{"formula": "InGaZnO4", "sg": "P2/m", "case": "vacancy of Ga, with its cations ordered, net spin 0 μB at charge -1 and 1 μB at charge -2, in a metastable form at charge -1", "xc": "DD-r2SCAN", "remark": "one charge is never the lowest (negative U); the same atoms are lower as another defect; a lower electronic state was found", "trap level Et − Ev (-1/-2) [eV]": 0.17, "trap depth Ec − Et (-1/-2) [eV]": 3.91}
{"formula": "an adatom of Fe on free-standing monolayer 2H-WSe2", "xc": "r2SCAN+rVV10", "remark": "such values missed their lab check", "trap level Et − Ev (+1/0) [eV]": 0.77, "trap depth Ec − Et (+1/0) [eV]": 0.94, "(+1/0) charge transition level relative to the vacuum level [eV]": -4.58, "trap level Et − Ev (0/-1) [eV]": 1.98, "trap depth Ec − Et (0/-1) [eV]": -0.28, "(0/-1) charge transition level relative to the vacuum level [eV]": -3.36}
{"formula": "zinc-blende AlAs", "sg": "F-43m", "case": "aluminum–arsenic divacancy, ground-state configuration in each charge state", "xc": "HSE06", "remark": "not checked against measurements", "trap level Et − Ev (0/-2) [eV]": 1.19, "pressure coefficient of the energy separation from the VBM up to the (0/-2) level [meV/GPa]": -84, "shift per unit pressure of the (0/-2) trap depth measured from the conduction band edge, EC − ET [meV/GPa]": 63}
{"formula": "Ti adatom adsorbed above the outer Se atomic plane of free-standing monolayer Janus 2H-WSSe", "xc": "r2SCAN+rVV10 + spin-orbit coupling", "remark": "such values missed their lab check", "trap level Et − Ev (+2/+1) [eV]": -0.53, "trap depth Ec − Et (+2/+1) [eV]": 2.11, "(+2/+1) charge transition level relative to the vacuum level [eV]": -5.96}
{"formula": "beta-Si3N4", "case": "native N interstitial, N↑ − N↓ equivalent to 1 μB at q = +2 and 0 μB at q = +1", "xc": "HISS", "remark": "this method missed its lab check", "trap level Et − Ev (+2/+1) [eV]": 0.63, "trap depth Ec − Et (+2/+1) [eV]": 6.00}
{"formula": "baddeleyite-type HfO2", "case": "vacancy on the Hf sublattice, N↑ − N↓ equivalent to 0 μB at q = 0 and 1 μB at q = -1", "xc": "HISS", "remark": "this method missed its lab check", "trap level Et − Ev (0/-1) [eV]": 2.51, "trap depth Ec − Et (0/-1) [eV]": 4.07}
{"formula": "tetragonal perovskite BaTiO3", "case": "Zn-for-Ba substitution", "xc": "HSE06", "remark": "the perfect host is probably unstable at 0 K; the carriers may be the host's own; a charge may not be stable; the host's gap is unsure", "trap level Et − Ev (+3/+2) [eV]": 0.58, "trap depth Ec − Et (+3/+2) [eV]": 2.79, "trap level Et − Ev (+2/0) [eV]": 0.59, "trap depth Ec − Et (+2/0) [eV]": 2.77}
{"formula": "zinc-blende AlP", "sg": "F-43m", "case": "C-for-Al substitution", "xc": "HSE06", "remark": "a lower state may be missing; this method missed its lab check", "trap level Et − Ev (+1/0) [eV]": 1.77, "trap depth Ec − Et (+1/0) [eV]": 0.51}
{"formula": "m-ZrO2", "case": "Pt-for-Zr substitution", "xc": "DD-RSH-CAM", "remark": "spin-orbit coupling matters here, and is left out; less sure for a partly filled d or f shell", "trap level Et − Ev (+1/0) [eV]": 1.69, "trap depth Ec − Et (+1/0) [eV]": 4.60, "trap level Et − Ev (0/-2) [eV]": 3.42, "trap depth Ec − Et (0/-2) [eV]": 2.86, "trap level Et − Ev (-2/-4) [eV]": 5.25, "trap depth Ec − Et (-2/-4) [eV]": 1.04}
{"formula": "alpha-SnO", "case": "Ga-for-Sn substitution", "xc": "r2SCAN+rVV10 with HSE06 band edges + a hydrogenic model with r2SCAN's band mass", "remark": "an unsure finite-size correction; this method missed its lab check", "trap level Et − Ev (0/-1) [eV]": 0.11, "trap depth Ec − Et (0/-1) [eV]": 0.16}
{"formula": "wurtzite GaN", "case": "K interstitial", "xc": "HSE06 + a hydrogenic model with r2SCAN's band mass", "remark": "a lower state may be missing; the host's gap may be too narrow; this method missed its lab check", "trap level Et − Ev (+1/0) [eV]": 3.19, "trap depth Ec − Et (+1/0) [eV]": 0.03}
{"formula": "Mo on Zr's site in free-standing monolayer 1T-ZrS2", "xc": "rev-vdW-DF2", "remark": "such values missed their lab check", "trap level Et − Ev (0/-1) [eV]": 0.72, "trap depth Ec − Et (0/-1) [eV]": 0.42, "(0/-1) charge transition level relative to the vacuum level [eV]": -5.88}
{"formula": "Pd_W defect in a free-standing 2H-WS2 monolayer", "xc": "dielectric-dependent range-separated hybrid r2SCAN", "remark": "an unsure charge correction; such values missed their lab check", "trap level Et − Ev (-1/-2) [eV]": 3.01, "trap depth Ec − Et (-1/-2) [eV]": -0.08, "(-1/-2) charge transition level relative to the vacuum level [eV]": -3.42}
{"formula": "V_Te in free-standing monolayer 2H-MoTe2", "xc": "r2SCAN+rVV10", "remark": "such values missed their lab check", "trap level Et − Ev (0/-1) [eV]": 0.96, "trap depth Ec − Et (0/-1) [eV]": 0.21, "(0/-1) charge transition level relative to the vacuum level [eV]": -4.11, "trap level Et − Ev (-1/-2) [eV]": 1.73, "trap depth Ec − Et (-1/-2) [eV]": -0.56, "(-1/-2) charge transition level relative to the vacuum level [eV]": -3.35}
{"formula": "alpha-quartz SiO2", "sg": "P3221", "case": "C interstitial, ground-state configuration in each charge state", "xc": "HSE06", "remark": "not checked against measurements", "trap level Et − Ev (0/-1) [eV]": 5.75, "pressure coefficient of the energy separation from the VBM up to the (0/-1) level [meV/GPa]": -93, "shift per unit pressure of the (0/-1) trap depth measured from the conduction band edge, EC − ET [meV/GPa]": 198}
{"formula": "hexagonal La2O3", "case": "vanadium-for-La substitution", "xc": "r2SCAN with HSE06 band edges", "remark": "less sure for a partly filled d or f shell; r2SCAN misplaces the host's 4f levels; a charge may not be stable; an unsure finite-size correction; the host's gap may be too narrow; this method missed its lab check", "trap level Et − Ev (-2/-4) [eV]": 5.15, "trap depth Ec − Et (-2/-4) [eV]": 0.14}
{"formula": "2H-AlN", "case": "Ge-for-Al substitution, N↑ − N↓ equivalent to 0 μB at q = +1 and 1 μB at q = 0", "xc": "r2SCAN", "remark": "one charge is never the lowest (negative U); this method missed its lab check", "trap level Et − Ev (+1/0) [eV]": 4.56, "trap depth Ec − Et (+1/0) [eV]": 0.35}
{"formula": "cubic Y2O3", "case": "Mn-for-Y substitution, ground-state configuration in each charge state", "xc": "DD-r2SCAN", "remark": "not checked against measurements", "trap level Et − Ev (0/-1) [eV]": 3.29, "pressure coefficient of the energy separation from the VBM up to the (0/-1) level [meV/GPa]": 53, "shift per unit pressure of the (0/-1) trap depth measured from the conduction band edge, EC − ET [meV/GPa]": -24}
{"formula": "zircon-type HfSiO4", "case": "B-for-Hf substitution", "xc": "HSE06", "remark": "the host's gap may be too narrow; not checked against measurements", "trap level Et − Ev (+1/-1) [eV]": 1.36, "trap depth Ec − Et (+1/-1) [eV]": 5.86}
{"formula": "Si-I", "case": "Ti interstitial", "measured": "Si (Fd-3m): defect level above the valence band 0.89 eV (for Ti, donor (0/+), interstitial), defect level below the conduction band 0.27 eV (for Ti, single donor, interstitial Ti)", "xc": "DD-RSH-CAM", "remark": "a lower state may be missing; a less sure level; may be too deep; less sure for a partly filled d or f shell; this method missed its lab check", "trap level Et − Ev (+1/0) [eV]": 0.90, "trap depth Ec − Et (+1/0) [eV]": 0.18}
{"formula": "Pb2ZrTiO6", "sg": "R3m", "case": "P on O's site, on the 9b site with 1 Zr + 1 Ti + 1 Pb neighbours at a mean 2.19 Å", "xc": "G₀W₀@r2SCAN + r2SCAN relaxation energies", "remark": "an unsure finite-size correction; the host's gap is unsure; not converged with the cell's size; not checked against measurements", "trap level Et − Ev (+5/+3) [eV]": 2.28}
{"formula": "zinc-blende InP", "case": "Pt-for-In substitution", "xc": "r2SCAN+rVV10 with HSE06 band edges", "remark": "spin-orbit coupling matters here, and is left out; less sure for a partly filled d or f shell; a charge may not be stable", "trap level Et − Ev (-1/-2) [eV]": 1.34, "trap depth Ec − Et (-1/-2) [eV]": 0.08}
{"formula": "beta-SiC", "case": "Zn-for-C substitution", "xc": "HSE06", "trap level Et − Ev (+4/+2) [eV]": 0.56, "trap depth Ec − Et (+4/+2) [eV]": 1.67, "trap level Et − Ev (+2/+1) [eV]": 0.94, "trap depth Ec − Et (+2/+1) [eV]": 1.29, "trap level Et − Ev (+1/0) [eV]": 1.80, "trap depth Ec − Et (+1/0) [eV]": 0.42}
{"formula": "ScAl7N8", "sg": "Cm", "case": "Ni interstitial, alloy with ordered site occupancies", "xc": "G₀W₀@r2SCAN + r2SCAN relaxation energies", "remark": "a lower state may be missing; less sure for a partly filled d or f shell; a charge may not be stable; the host's gap may be too narrow; not converged with the cell's size; not checked against measurements", "trap level Et − Ev (0/-1) [eV]": 5.48, "trap level Et − Ev (-1/-2) [eV]": 5.39}
{"formula": "CuAu-ordered GaAlAs2", "sg": "P-4m2", "case": "Mo interstitial, alloy with ordered site occupancies", "xc": "HSE06", "remark": "a lower state may be missing; less sure for a partly filled d or f shell; this method missed its lab check", "trap level Et − Ev (+2/+1) [eV]": 0.39, "trap depth Ec − Et (+2/+1) [eV]": 1.46, "trap level Et − Ev (+1/0) [eV]": 0.91, "trap depth Ec − Et (+1/0) [eV]": 0.94}
{"formula": "CaF2", "sg": "Fm-3m", "case": "Sn on Ca's site", "xc": "HSE06", "remark": "the host's gap may be too narrow", "trap level Et − Ev (+2/0) [eV]": 4.39, "trap depth Ec − Et (+2/0) [eV]": 5.05, "trap level Et − Ev (0/-2) [eV]": 8.31, "trap depth Ec − Et (0/-2) [eV]": 1.14, "trap level Et − Ev (-2/-3) [eV]": 8.48, "trap depth Ec − Et (-2/-3) [eV]": 0.96}
{"formula": "C on Se's site in free-standing monolayer SnSe (puckered)", "xc": "r2SCAN+rVV10", "remark": "one charge is never the lowest in HSE06 (negative U); an unsure charge correction; such values missed their lab check", "trap level Et − Ev (-1/-2) [eV]": 0.87, "trap depth Ec − Et (-1/-2) [eV]": 0.52, "(-1/-2) charge transition level relative to the vacuum level [eV]": -3.78}
{"formula": "cubic diamond (C)", "case": "substitutional Er", "xc": "HSE06", "remark": "not converged with the cell's size; the host's gap may be too narrow; not checked against measurements; 4f levels left out", "trap level Et − Ev (+1/0) [eV]": 1.01, "trap depth Ec − Et (+1/0) [eV]": 4.29, "trap level Et − Ev (0/-1) [eV]": 2.28, "trap depth Ec − Et (0/-1) [eV]": 3.02}
{"formula": "N_O defect in a-In-Ga-Zn-O with a cation ratio of In:Ga:Zn = 3:1:1", "case": "O site originally coordinated by two Zn at 2.00 and 2.06 Å and two In at 2.12 and 2.21 Å", "xc": "HSE06", "remark": "a learned potential made the glass; not checked against measurements, and a related check on crystals missed; one site in one model", "trap level Et − Ev (+1/-1) [eV]": 1.56}
{"formula": "HfZrO4", "sg": "Cmmm", "case": "Ge-for-Zr substitution", "xc": "G₀W₀@r2SCAN + r2SCAN relaxation energies", "remark": "the host's gap may be too narrow; not converged with the cell's size; not checked against measurements", "trap level Et − Ev (0/-2) [eV]": 4.17}
{"formula": "Ga substitutional at the Sn site of freestanding single-layer 1T-SnS2", "xc": "r2SCAN+rVV10", "remark": "such values missed their lab check", "trap level Et − Ev (+1/-1) [eV]": 0.68, "trap depth Ec − Et (+1/-1) [eV]": 1.28, "(+1/-1) charge transition level relative to the vacuum level [eV]": -6.44}
{"formula": "Mo adatom adsorbed above the outer S atomic plane of free-standing monolayer Janus 2H-MoSSe", "xc": "HSE06", "remark": "the same atoms are lower as another defect; such values missed their lab check", "trap level Et − Ev (+1/0) [eV]": 1.46, "trap depth Ec − Et (+1/0) [eV]": 0.64, "(+1/0) charge transition level relative to the vacuum level [eV]": -4.61, "trap level Et − Ev (0/-1) [eV]": 2.33, "trap depth Ec − Et (0/-1) [eV]": -0.23, "(0/-1) charge transition level relative to the vacuum level [eV]": -3.73}